| Formula | Space group | Method | Result |
|---|---|---|---|
| cesium thallium hafnium fluoride CsTlHfF₆ | #149 | DFT-r2SCAN | Bader volume averaged over Cs sites 38.7 Å3; Bader volume averaged over Tl sites 32.2 Å3; Bader volume averaged over Hf sites 9.8 Å3; Bader volume averaged over F sites 18.3 Å3 |
| Sr₂Cu₄Zn₅ intermetallic | #12 | DFT-r2SCAN | average Sr Bader charge 1.36 e; average Cu Bader charge -0.49 e; average Zn Bader charge -0.15 e |
| Rb3WF6 | P4/mnc | r²SCAN+U shifted to the HSE06 gap | long-wavelength limit of the optical refractive index n_∞ 1.50; electronic contribution to the dielectric constant 2.26; refractive index n (λ = 589 nm) 1.51; optical birefringence (λ → ∞) 0.005; 589 nm birefringence 0.005; photon energy at which the direct absorption coefficient reaches 1 μm⁻¹ 5.96 eV |
| Ag7Te | Fm-3m | DFT-r2SCAN | first-neighbor distance r(Ag–Ag) 2.98 Å; minimum Ag–Te interatomic distance 2.98 Å |
| strontium calcium lanthanum oxide Sr₂CaLaO₄ | #10 | DFT-r2SCAN | Sr 4d partial density of states at the Fermi level per eV per Sr atom 0.31; Ca 3d partial density of states at the Fermi level per eV per Ca atom 0.18; La 5d partial density of states at the Fermi level per eV per La atom 0.69; La 4f partial density of states at the Fermi level per eV per La atom 0.082; O 2p partial density of states at the Fermi level per eV per O atom 0.028 |
| barium manganese carbonate | #148 | r²SCAN+U | per-atom electron population of the occupied Ba(5p) states 6.0; barycentre of the filled part of the Ba 5p band referenced to the valence band edge E_v -11.58 eV; per-atom electron population of the occupied Mn(3d) states 5.2; barycentre of the filled part of the Mn 3d band referenced to the valence band edge E_v -2.02 eV; per-atom electron population of the occupied C(2p) states 1.4; barycentre of the filled part of the C 2p band referenced to the valence band edge E_v -6.89 eV |
| Ac₂H₂SSe | #164 | DFT-r2SCAN | CBM effective mass 0.40 m₀ |
| Hf₆PdGa₂ intermetallic | #189 | DFT-r2SCAN | ρλ figure of merit along the worst transport axis 46.0 ×10⁻¹⁶ Ω m² |
| rubidium strontium molybdenum fluoride RbSrMoF₆ | #74 | r²SCAN+U | average Rb Bader charge 0.93 e; average Sr Bader charge 1.73 e; average Mo Bader charge 2.15 e; average F Bader charge -0.80 e |
| BaScCo4P4 | P4/mmm | DFT-r2SCAN | per-atom electron population of the occupied P(3p) states 3.9; band center ε_3p − E_F of occupied P states -4.78 eV |
| KNpTaO6 | Imma | r²SCAN+U | magnetic moment 0.00 μB per atom |
| H₂InO₁₄Rb₃Si₅ | #9 | DFT-r2SCAN | elastic stiffness C11 102 GPa; elastic stiffness C12 44.9 GPa; elastic stiffness C13 17.1 GPa; elastic stiffness C22 96.8 GPa; elastic stiffness C23 19.3 GPa; elastic stiffness C33 92.4 GPa |
| lanthanum cobalt hydride LaCoH₆ | #166 | DFT-r2SCAN | volume per atom 8.4 Å3/atom |
| MnRuPtAl intermetallic | #216 | DFT-r2SCAN | density of states at the Fermi level with spin-orbit coupling 0.33 per eV per atom; cohesive energy per atom with spin-orbit coupling (SOC) 5.23 eV atom⁻¹ |
| zinc manganese fluoride ZnMnF₄ | #9 | r²SCAN+U | electron DOS effective mass 0.48 m₀; effective conduction band density of states (300 K) 8.4e+18 cm⁻³; energy difference from the first conduction band to the next with the same spin 2.29 eV; valence-band hole effective mass 6.0 m₀; m_dh* 15 m₀; effective density of states at the valence band edge at room temperature 1.4e+21 cm⁻³ |
| silver zinc pyrophosphate | #136 | DFT-r2SCAN | pressure derivative of the band gap 3.8 meV/GPa; calculated dE_g/d ln V -0.27 eV; calculated dE_g^dir/d ln V -0.39 eV; bulk modulus B 70.8 GPa |